Relaxed structures from a DFT study of these cases:
- C on Si's site with added H near the interface of nitrided SiO2 on 4H-SiC(11-20)
- C on Si's site near the interface of nitrided SiO2 on 4H-SiC(11-20)

They can include metastable forms and reference structures, such as a clean host or a free molecule. Learned potentials proposed many of the starting structures, and made any amorphous part.

A periodic cell (C69H5N12O60Si106, charge -2, net moment 1 μB), relaxed in r2SCAN:
252
Lattice="10.6618 0 0 0 10.0772 0 0.2082 1.0451 27.3764" pbc="T T T"
Si 2.629 0.171 0.618
C 2.719 2.128 0.569
Si 0.945 2.884 0.663
Si 9.939 5.388 0.711
Si 6.189 7.815 0.732
C 6.3 9.688 0.707
Si 8.011 0.398 0.753
Si 6.262 2.849 0.803
Si 4.583 5.283 0.791
Si 0.923 7.838 0.79
N 0.995 9.602 0.85
N 7.851 2.15 0.921
N 0.865 4.649 0.853
N 6.208 4.603 0.899
N 4.611 7.038 0.894
N 9.996 7.136 0.923
C 0.035 2.126 2.143
C 8.925 4.668 2.138
C 3.615 9.658 2.127
Si 0.073 0.239 2.186
Si 5.373 0.258 2.215
Si 3.574 2.747 2.219
Si 8.91 2.778 2.202
C 3.575 4.641 2.221
Si 1.811 5.269 2.218
Si 7.154 5.281 2.215
C 1.865 7.151 2.221
C 7.196 7.166 2.158
Si 3.64 7.753 2.216
Si 8.967 7.796 2.219
C 8.959 9.697 2.167
C 5.342 2.143 2.256
Si 2.716 0.219 3.717
C 2.689 2.117 3.736
Si 0.915 2.758 3.736
Si 6.294 7.793 3.749
C 0.935 9.69 3.741
C 6.29 9.684 3.732
Si 8.07 0.248 3.758
C 8.065 2.153 3.767
Si 6.271 2.765 3.784
C 0.926 4.645 3.753
C 6.278 4.657 3.764
Si 4.488 5.276 3.771
Si 9.816 5.283 3.759
C 4.51 7.173 3.758
C 9.815 7.182 3.794
Si 0.94 7.798 3.767
Si 0.068 0.241 5.295
Si 5.401 0.224 5.283
C 0.052 2.138 5.287
C 5.377 2.114 5.29
Si 3.603 2.751 5.285
Si 8.938 2.763 5.319
C 3.595 4.637 5.288
C 8.939 4.665 5.304
Si 1.816 5.281 5.289
Si 7.158 5.272 5.309
C 1.823 7.173 5.274
C 7.165 7.168 5.288
Si 3.589 7.797 5.27
C 3.616 9.685 5.257
C 8.954 9.685 5.282
Si 8.942 7.806 5.368
C 2.72 2.141 6.824
Si 6.275 2.732 6.823
Si 0.946 2.777 6.828
C 6.26 4.6 6.808
C 0.931 4.667 6.828
Si 4.5 5.276 6.824
C 4.443 7.17 6.78
Si 0.973 7.817 6.827
Si 6.224 7.761 6.827
C 0.981 9.701 6.822
C 6.285 9.662 6.815
Si 2.741 10.327 6.815
Si 8.083 10.252 6.849
C 8.059 2.093 6.851
Si 9.815 5.339 6.866
C 9.859 7.273 6.964
C 6.826 7.034 8.338
C 1.862 7.178 8.347
Si 5.402 10.299 8.345
C 5.382 2.117 8.358
C 10.721 2.141 8.36
Si 3.612 2.765 8.362
Si 8.942 2.76 8.367
C 3.612 4.648 8.361
C 8.908 4.653 8.354
Si 1.841 5.284 8.354
Si 7.092 5.275 8.352
H 8.3 7.565 8.351
Si 3.625 7.79 8.357
C 9.343 7.938 8.351
C 9.067 9.545 8.354
C 3.625 9.686 8.356
Si 0.101 10.324 8.367
C 9.869 7.269 9.733
Si 9.814 5.331 9.838
C 2.72 2.142 9.913
C 8.056 2.091 9.889
Si 6.276 2.734 9.889
Si 0.939 2.773 9.89
C 6.265 4.603 9.912
C 0.931 4.663 9.887
Si 4.507 5.282 9.889
C 4.459 7.175 9.938
Si 0.985 7.814 9.871
Si 6.239 7.761 9.854
C 0.984 9.698 9.923
C 6.292 9.662 9.872
Si 2.745 10.323 9.9
Si 8.09 10.252 9.858
Si 8.965 7.804 11.324
C 5.385 2.126 11.424
C 10.712 2.131 11.434
Si 8.925 2.746 11.424
Si 3.602 2.763 11.445
C 3.619 4.652 11.433
C 8.933 4.651 11.41
Si 1.831 5.274 11.41
Si 7.154 5.274 11.408
C 1.841 7.176 11.416
C 7.175 7.172 11.388
C 8.956 9.686 11.427
Si 5.415 10.306 11.395
Si 3.61 7.798 11.45
C 3.622 9.694 11.457
Si 10.732 10.308 11.454
Si 9.848 5.283 12.911
C 9.883 7.166 12.891
Si 0.988 7.787 12.947
Si 6.327 7.788 12.944
C 6.306 9.683 12.944
C 2.67 2.14 13.037
C 8.027 2.123 13.023
Si 0.896 2.722 12.994
Si 6.258 2.766 12.958
C 0.934 4.623 12.965
C 6.27 4.655 13.008
Si 4.486 5.286 12.979
C 4.556 7.168 13.016
Si 2.715 10.335 12.992
Si 8.081 10.294 12.977
C 0.96 9.676 13.074
N 2.007 7.104 14.233
N 10.581 2.003 14.321
N 5.234 2.138 14.256
N 3.498 4.623 14.312
N 7.328 7.134 14.261
N 9.017 9.574 14.331
Si 5.356 10.45 14.348
Si 3.65 2.87 14.448
Si 1.885 5.365 14.388
Si 7.248 5.377 14.435
Si 8.943 7.811 14.375
Si 8.995 2.762 14.508
C 9.005 4.665 14.521
Si 3.587 7.817 14.462
C 3.659 9.682 14.476
Si 10.601 10.327 14.539
H 3.153 10.043 15.381
O 6.344 10.116 15.582
O 0.928 5.145 15.722
O 9.667 7.112 15.693
H 8.416 2.279 15.785
O 6.481 4.937 15.802
Si 9.988 5.501 15.872
O 4.162 7.322 15.914
O 3.154 2.518 15.993
O 0.434 9.905 16.082
O 4.162 4.686 17.13
Si 5.747 5.053 17.209
Si 6.391 10.013 17.154
Si 3.34 3.322 17.395
O 9.547 5.089 17.389
Si 4.635 7.593 17.423
O 5.14 9.115 17.638
O 7.772 9.337 17.592
Si 0.529 9.975 17.702
O 6.414 1.402 17.791
O 5.839 6.564 17.767
O 0.398 1.444 18.139
O 1.91 3.582 18.082
O 6.41 4.001 18.241
O 1.949 9.431 18.267
O 4.22 2.508 18.505
O 3.435 7.336 18.481
O 10.079 9.155 18.578
Si 5.828 2.57 18.706
Si 0.948 2.672 19.009
Si 9.878 5.04 18.962
Si 8.524 9.29 19.009
O 0.441 6.054 19.315
Si 2.744 8.513 19.34
O 10.322 3.554 19.426
O 7.887 8.035 19.804
O 8.625 5.505 19.894
O 8.262 10.597 19.948
O 3.931 9.334 20.066
O 6.302 2.344 20.222
O 1.805 2.179 20.288
O 1.789 7.914 20.509
Si 0.66 6.792 20.743
Si 8.434 6.87 20.766
Si 7.201 1.219 20.96
O 9.9 7.41 21.23
Si 4.553 9.792 21.48
O 6.137 10.164 21.456
Si 2.34 1.847 21.761
O 3.737 1.052 21.851
O 1.03 5.717 21.903
O 7.465 6.627 22.027
O 8.052 1.975 22.117
O 1.167 0.98 22.477
O 4.304 8.591 22.531
O 2.642 3.176 22.639
O 9.684 4.12 22.649
O 7.003 4.228 22.936
Si 8.325 3.284 23.045
Si 0.178 5.164 23.174
Si 6.839 5.806 23.295
O 5.301 6.316 23.544
Si 4.93 7.891 23.848
O 10.168 6.374 23.977
O 6.383 8.54 24.061
Si 1.013 10.848 24.078
Si 2.316 3.4 24.214
O 1.207 4.559 24.251
O 10.122 10.732 24.432
O 1.902 9.592 24.519
O 8.578 2.794 24.571
O 7.688 5.992 24.666
O 1.633 2.069 24.82
O 8.875 8.27 25.038
O 7.551 10.533 24.998
O 3.605 3.744 25.099
Si 9.093 6.672 25.134
O 3.983 8.221 25.124
Si 8.884 1.339 25.208
Si 7.42 8.945 25.21
Si 2.831 9.173 25.785
Si 4.043 3.989 26.645
O 9.529 6.138 26.588
O 6.898 8.407 26.626
O 3.378 10.491 26.609
O 9.157 1.315 26.785
O 5.598 3.471 26.835
H 0.417 3.617 26.797
O 4.114 5.621 26.842
O 1.855 8.368 26.787
H 5.968 11.086 27.197

A periodic cell (C69H5N12O60Si106, charge -2, net moment 1 μB), relaxed in r2SCAN:
252
Lattice="10.6618 0 0 0 10.0772 0 0.2082 1.0451 27.3764" pbc="T T T"
Si 2.63 0.17 0.62
C 2.719 2.128 0.569
Si 0.944 2.886 0.665
Si 9.94 5.388 0.715
Si 6.194 7.814 0.736
C 6.302 9.687 0.712
Si 8.012 0.399 0.756
Si 6.262 2.849 0.803
Si 4.585 5.284 0.798
Si 0.927 7.839 0.799
N 7.851 2.15 0.918
N 6.21 4.603 0.902
N 0.867 4.65 0.856
N 4.616 7.039 0.903
N 10 7.137 0.931
N 0.998 9.604 0.853
C 0.034 2.126 2.142
C 8.926 4.668 2.141
C 3.616 9.657 2.132
Si 0.073 0.238 2.188
Si 5.373 0.261 2.217
Si 3.573 2.748 2.221
Si 8.909 2.776 2.201
C 3.576 4.641 2.225
Si 1.812 5.267 2.224
Si 7.155 5.28 2.219
C 1.868 7.152 2.231
C 7.201 7.166 2.164
Si 3.641 7.75 2.223
Si 8.974 7.796 2.229
C 8.961 9.697 2.172
C 5.342 2.144 2.255
Si 2.716 0.219 3.725
C 2.689 2.115 3.735
Si 0.915 2.759 3.737
C 0.935 9.688 3.743
C 6.289 9.685 3.732
Si 8.069 0.247 3.76
C 8.063 2.15 3.763
Si 6.272 2.766 3.787
C 0.928 4.646 3.757
C 6.275 4.657 3.767
Si 4.488 5.275 3.775
Si 9.819 5.283 3.768
C 4.512 7.173 3.768
C 9.82 7.182 3.804
Si 0.948 7.794 3.788
Si 6.294 7.793 3.753
Si 0.067 0.246 5.296
Si 5.396 0.227 5.28
C 0.047 2.14 5.283
C 5.375 2.118 5.29
Si 3.599 2.749 5.286
Si 8.932 2.763 5.316
C 3.591 4.637 5.291
C 8.936 4.662 5.303
Si 1.808 5.288 5.301
Si 7.158 5.266 5.309
C 1.829 7.178 5.301
C 7.165 7.167 5.289
Si 3.595 7.79 5.292
C 3.618 9.68 5.262
C 8.95 9.684 5.287
Si 8.943 7.804 5.374
C 2.718 2.137 6.821
C 8.055 2.092 6.848
Si 6.277 2.733 6.822
Si 0.938 2.768 6.836
C 6.257 4.612 6.819
C 0.923 4.66 6.829
Si 4.491 5.262 6.83
C 4.472 7.159 6.81
Si 6.232 7.778 6.806
C 0.978 9.709 6.808
C 6.278 9.664 6.811
Si 2.731 10.324 6.811
Si 9.814 5.338 6.861
Si 0.931 7.832 6.881
Si 8.078 10.254 6.856
C 9.825 7.257 6.964
C 6.991 7.098 8.339
C 1.87 7.156 8.348
H 8.018 7.467 8.342
Si 5.394 10.301 8.345
C 5.38 2.116 8.354
C 10.719 2.119 8.357
Si 8.949 2.744 8.365
Si 3.604 2.756 8.361
C 3.606 4.633 8.36
C 8.909 4.644 8.354
Si 7.118 5.248 8.353
Si 1.834 5.269 8.355
Si 3.613 7.786 8.358
C 9.708 8.069 8.351
C 9.027 9.536 8.353
C 3.616 9.682 8.356
Si 0.081 10.259 8.366
C 9.835 7.251 9.734
Si 9.812 5.329 9.844
Si 0.942 7.825 9.822
C 2.716 2.137 9.911
C 8.051 2.088 9.887
Si 6.275 2.733 9.886
Si 0.931 2.763 9.879
C 6.26 4.612 9.899
C 0.923 4.655 9.884
Si 4.496 5.267 9.884
C 4.484 7.162 9.911
Si 6.244 7.778 9.877
C 0.979 9.703 9.934
C 6.283 9.663 9.874
Si 2.734 10.32 9.904
Si 8.083 10.251 9.852
Si 8.963 7.8 11.319
C 5.381 2.128 11.419
C 10.705 2.13 11.431
Si 8.917 2.743 11.424
Si 3.596 2.759 11.441
C 3.613 4.649 11.429
C 8.926 4.645 11.408
Si 1.822 5.279 11.4
Si 7.151 5.266 11.41
C 1.846 7.179 11.39
C 7.172 7.17 11.389
Si 3.613 7.79 11.433
C 8.949 9.683 11.423
Si 5.407 10.308 11.397
C 3.621 9.688 11.451
Si 10.728 10.31 11.452
Si 9.848 5.28 12.903
C 9.886 7.164 12.881
Si 0.995 7.782 12.927
Si 6.324 7.787 12.944
C 6.302 9.682 12.943
C 2.666 2.136 13.031
C 8.023 2.118 13.023
Si 0.892 2.72 12.988
Si 6.256 2.764 12.954
C 0.932 4.62 12.96
C 6.265 4.653 13.004
Si 4.482 5.283 12.975
C 4.556 7.165 13.007
Si 2.71 10.33 12.985
Si 8.078 10.291 12.975
C 0.955 9.671 13.07
N 2.006 7.1 14.223
N 10.579 2 14.318
N 5.23 2.136 14.251
N 3.495 4.62 14.308
N 7.33 7.131 14.253
N 9.015 9.57 14.327
Si 5.351 10.449 14.346
Si 3.645 2.867 14.443
Si 1.882 5.362 14.381
Si 7.247 5.374 14.43
Si 8.947 7.808 14.367
Si 8.993 2.758 14.505
C 9.003 4.663 14.516
Si 3.583 7.813 14.453
C 3.655 9.678 14.471
Si 10.6 10.323 14.535
H 3.145 10.036 15.375
O 6.34 10.114 15.58
O 0.926 5.143 15.717
O 9.667 7.11 15.686
H 8.415 2.279 15.784
O 6.478 4.936 15.797
Si 9.986 5.499 15.866
O 4.162 7.318 15.904
O 3.15 2.515 15.989
O 0.432 9.903 16.08
O 4.158 4.683 17.125
Si 5.743 5.05 17.203
Si 6.386 10.01 17.152
Si 3.336 3.32 17.391
O 9.544 5.089 17.385
Si 4.63 7.59 17.415
O 5.133 9.112 17.632
O 7.766 9.333 17.592
Si 0.526 9.974 17.7
O 6.409 1.398 17.79
O 5.833 6.562 17.763
O 0.393 1.442 18.139
O 1.907 3.579 18.079
O 6.407 3.998 18.236
O 1.946 9.432 18.269
O 4.216 2.506 18.503
O 3.427 7.333 18.471
O 10.076 9.153 18.576
Si 5.824 2.568 18.702
Si 0.944 2.671 19.006
Si 9.874 5.04 18.957
Si 8.521 9.29 19.008
O 0.439 6.052 19.313
Si 2.742 8.509 19.336
O 10.317 3.553 19.422
O 7.885 8.036 19.807
O 8.622 5.505 19.891
O 8.26 10.597 19.945
O 3.933 9.322 20.065
O 6.299 2.344 20.219
O 1.797 2.18 20.289
O 1.789 7.909 20.507
Si 0.659 6.789 20.741
Si 8.432 6.869 20.766
Si 7.199 1.219 20.958
O 9.9 7.407 21.23
Si 4.552 9.789 21.477
O 6.136 10.163 21.454
O 3.735 1.05 21.84
Si 2.338 1.846 21.759
O 1.029 5.713 21.902
O 7.466 6.625 22.028
O 8.048 1.975 22.117
O 1.169 0.977 22.48
O 4.303 8.594 22.536
O 2.644 3.173 22.64
O 9.68 4.119 22.648
O 7 4.228 22.941
Si 8.322 3.283 23.045
Si 0.176 5.162 23.173
Si 6.84 5.807 23.297
O 5.301 6.317 23.546
Si 4.931 7.893 23.851
O 10.168 6.372 23.977
O 6.384 8.541 24.065
Si 1.016 10.847 24.081
Si 2.317 3.4 24.214
O 1.204 4.554 24.248
O 10.124 10.733 24.436
O 1.902 9.59 24.526
O 8.578 2.793 24.571
O 7.689 5.993 24.669
O 1.639 2.067 24.823
O 8.877 8.27 25.039
O 7.553 10.532 25.003
O 3.603 3.751 25.099
Si 9.094 6.671 25.135
O 3.986 8.222 25.129
Si 8.886 1.34 25.211
Si 7.422 8.945 25.213
Si 2.834 9.174 25.79
Si 4.042 3.992 26.645
O 9.532 6.141 26.59
O 6.902 8.407 26.63
O 3.383 10.493 26.613
O 9.159 1.314 26.788
O 5.596 3.473 26.836
H 0.418 3.623 26.795
O 4.115 5.623 26.849
O 1.861 8.369 26.796
H 5.97 11.081 27.2

A periodic cell (C69H5N12O60Si106, charge -1), relaxed in r2SCAN:
252
Lattice="10.6618 0 0 0 10.0772 0 0.2082 1.0451 27.3764" pbc="T T T"
Si 2.631 0.169 0.608
C 2.72 2.13 0.563
Si 0.943 2.882 0.645
Si 8.014 0.397 0.744
Si 9.943 5.387 0.703
Si 6.196 7.812 0.723
C 6.303 9.686 0.707
Si 6.265 2.851 0.791
Si 4.585 5.284 0.783
Si 0.927 7.842 0.786
N 7.852 2.149 0.917
N 0.87 4.644 0.855
N 6.21 4.604 0.898
N 4.618 7.037 0.9
N 10.002 7.136 0.929
N 1 9.606 0.853
C 0.038 2.128 2.136
C 8.929 4.667 2.136
C 3.617 9.657 2.127
Si 0.072 0.239 2.182
Si 5.376 0.259 2.21
C 5.345 2.143 2.248
Si 3.581 2.744 2.209
Si 8.909 2.777 2.191
C 3.578 4.641 2.219
Si 1.813 5.273 2.212
Si 7.158 5.281 2.209
C 1.868 7.154 2.224
C 7.199 7.167 2.159
Si 3.642 7.75 2.212
Si 8.97 7.797 2.219
C 8.961 9.699 2.169
Si 2.719 0.219 3.716
C 2.69 2.117 3.726
Si 0.916 2.754 3.73
Si 6.297 7.792 3.75
C 0.937 9.688 3.741
C 6.29 9.684 3.73
Si 8.07 0.247 3.754
C 8.066 2.155 3.764
Si 6.269 2.764 3.774
C 0.928 4.645 3.751
C 6.28 4.657 3.761
Si 4.489 5.273 3.769
Si 9.815 5.284 3.753
C 4.511 7.174 3.76
C 9.816 7.183 3.799
Si 0.941 7.794 3.765
Si 0.069 0.241 5.294
Si 5.402 0.223 5.28
C 0.053 2.137 5.28
C 5.379 2.114 5.284
Si 3.602 2.75 5.278
Si 8.942 2.761 5.316
C 3.594 4.637 5.286
C 8.943 4.666 5.301
Si 1.818 5.278 5.291
Si 7.159 5.277 5.306
C 1.822 7.172 5.276
C 7.164 7.169 5.291
Si 3.59 7.796 5.275
C 3.616 9.686 5.256
C 8.954 9.686 5.282
Si 8.94 7.806 5.369
C 2.721 2.141 6.82
C 8.059 2.093 6.845
Si 6.274 2.729 6.821
Si 0.942 2.773 6.822
C 6.262 4.599 6.803
C 0.93 4.665 6.829
Si 4.499 5.277 6.822
C 4.441 7.17 6.784
Si 0.973 7.816 6.832
Si 6.223 7.759 6.829
C 0.979 9.701 6.821
C 6.284 9.661 6.815
Si 8.083 10.25 6.848
Si 2.741 10.323 6.813
Si 9.811 5.336 6.869
C 9.856 7.274 6.967
C 6.816 7.03 8.341
Si 5.401 10.3 8.347
C 5.382 2.117 8.353
C 10.722 2.141 8.356
Si 3.616 2.762 8.362
Si 8.94 2.76 8.365
C 3.612 4.647 8.36
C 8.904 4.652 8.354
Si 1.84 5.29 8.357
Si 7.089 5.273 8.355
C 1.859 7.18 8.352
H 8.295 7.564 8.355
Si 3.622 7.788 8.362
C 9.336 7.938 8.355
C 9.063 9.548 8.355
C 3.622 9.685 8.356
Si 0.098 10.323 8.368
C 9.864 7.271 9.738
Si 9.807 5.33 9.84
C 2.718 2.143 9.908
C 8.056 2.091 9.886
Si 6.272 2.731 9.888
Si 0.936 2.769 9.894
C 6.263 4.601 9.913
C 0.928 4.662 9.885
Si 4.503 5.281 9.895
C 4.455 7.175 9.941
Si 0.982 7.813 9.878
Si 6.235 7.759 9.86
C 0.981 9.699 9.922
C 6.289 9.662 9.871
Si 8.087 10.249 9.862
Si 2.744 10.322 9.905
Si 8.958 7.805 11.332
C 5.383 2.126 11.421
C 10.711 2.131 11.432
Si 8.927 2.744 11.428
Si 3.599 2.762 11.448
C 3.613 4.651 11.433
C 8.93 4.653 11.411
Si 1.829 5.271 11.416
Si 7.149 5.278 11.413
C 1.837 7.175 11.419
C 7.17 7.173 11.391
C 8.952 9.687 11.429
Si 5.41 10.306 11.4
Si 3.606 7.797 11.457
C 3.618 9.694 11.458
Si 10.729 10.308 11.459
Si 9.842 5.282 12.922
C 9.878 7.167 12.893
C 6.302 9.684 12.945
C 2.667 2.141 13.036
C 8.024 2.127 13.019
Si 0.893 2.721 12.999
Si 6.252 2.765 12.964
C 0.928 4.623 12.966
C 6.265 4.655 13.007
Si 4.479 5.286 12.985
C 4.551 7.168 13.018
Si 0.985 7.785 12.956
Si 6.322 7.788 12.951
Si 2.711 10.334 12.997
Si 8.076 10.294 12.983
C 0.954 9.675 13.073
N 2.004 7.103 14.235
N 10.576 2.003 14.318
N 5.229 2.138 14.254
N 3.492 4.622 14.31
N 7.323 7.134 14.261
N 9.013 9.575 14.329
Si 1.88 5.366 14.395
Si 7.241 5.376 14.443
Si 8.937 7.811 14.383
Si 5.352 10.449 14.356
Si 8.991 2.764 14.512
Si 3.646 2.869 14.457
C 8.998 4.667 14.523
Si 3.584 7.816 14.47
C 3.654 9.682 14.478
Si 10.598 10.326 14.547
H 3.147 10.042 15.383
O 6.346 10.113 15.581
O 0.92 5.142 15.721
O 9.663 7.112 15.694
H 8.408 2.275 15.783
O 6.469 4.933 15.801
Si 9.981 5.501 15.882
O 4.164 7.317 15.912
O 3.15 2.516 15.994
O 0.434 9.9 16.078
O 4.156 4.681 17.127
Si 5.741 5.049 17.215
Si 6.389 10.011 17.158
Si 3.336 3.319 17.403
O 9.536 5.084 17.391
Si 4.632 7.591 17.426
O 5.134 9.114 17.63
O 7.769 9.333 17.592
Si 0.527 9.971 17.705
O 6.409 1.403 17.784
O 5.837 6.562 17.766
O 0.39 1.442 18.129
O 1.903 3.578 18.079
O 6.408 3.997 18.242
O 1.95 9.431 18.265
O 4.218 2.505 18.508
O 3.427 7.332 18.474
O 10.077 9.148 18.573
Si 5.826 2.566 18.709
Si 0.94 2.666 19.006
Si 9.87 5.034 18.967
Si 8.523 9.285 19.01
O 0.434 6.049 19.312
Si 2.741 8.509 19.339
O 10.314 3.547 19.424
O 7.884 8.03 19.804
O 8.617 5.498 19.898
O 8.263 10.592 19.946
O 3.934 9.321 20.064
O 6.303 2.337 20.223
O 1.799 2.168 20.28
O 1.784 7.911 20.505
Si 0.657 6.787 20.74
Si 8.43 6.865 20.768
Si 7.202 1.212 20.961
O 9.898 7.403 21.232
Si 4.554 9.785 21.477
O 6.138 10.156 21.457
O 3.736 1.046 21.842
Si 2.34 1.839 21.751
O 1.032 5.711 21.899
O 7.464 6.624 22.032
O 8.051 1.967 22.121
O 1.169 0.973 22.474
O 4.302 8.589 22.536
O 2.64 3.17 22.629
O 9.683 4.115 22.647
O 7.003 4.223 22.943
Si 8.325 3.279 23.043
Si 0.179 5.158 23.168
Si 6.84 5.801 23.297
O 5.302 6.312 23.552
Si 4.934 7.888 23.845
O 10.173 6.367 23.976
O 6.387 8.538 24.061
Si 1.017 10.844 24.073
Si 2.316 3.395 24.201
O 1.207 4.552 24.248
O 10.129 10.724 24.437
O 1.906 9.588 24.521
O 8.583 2.791 24.572
O 7.689 5.989 24.671
O 1.641 2.063 24.819
O 8.882 8.266 25.042
O 7.556 10.529 25.011
O 3.605 3.743 25.09
Si 9.096 6.667 25.126
O 3.995 8.221 25.132
Si 8.891 1.336 25.203
Si 7.426 8.94 25.205
Si 2.839 9.172 25.778
Si 4.043 3.991 26.628
O 9.535 6.138 26.588
O 6.906 8.4 26.626
O 3.386 10.491 26.612
O 9.165 1.315 26.786
O 5.597 3.472 26.831
H 0.41 3.617 26.783
O 4.114 5.62 26.842
O 1.867 8.371 26.793
H 5.972 11.08 27.194
